We ran DFT (PBE) on Zr2RuFeSe2 (R3m) and found that its lattice parameter a is 4.220 Å, its c lattice constant is 20.80 Å, its volumetric mass density is 7.723 g/cc, its mean distance to the closest neighbouring atom is 2.543 Å and its minimum interatomic distance is 2.502 Å.
We ran DFT (PBE) on HfTiC (R3m, rhombohedral) (under +0.5% of biaxial strain in the (0001) plane) and found that its lattice parameter a is 3.215 Å and its c lattice constant is 15.02 Å.
We ran DFT (PBEsol) on Pb substituting for In in InSb (I-4m2) (under +1.5% of biaxial strain in the (001) plane, 12.5% Pb) and found that its lattice parameter a is 4.662 Å, its c lattice constant is 6.559 Å, its average distance from the impurity site to the 4 nearest atoms is 2.950 Å and its relative variation of the volume per atom is 1.837 %.
We ran PBE+D3(BJ) on a chlorine-on-sulfur substitution (Cl$_{\mathrm{S}}$) (site 1 of 4) in HfSnS$_{4}$ (P3m1, trigonal) (1 in 16) and found that its lattice parameter a is 3.625 Å, its c lattice constant is 11.69 Å, its average distance from the impurity site to the 3 nearest atoms is 2.655 Å and its relative variation of the volume per atom is -0.308 %.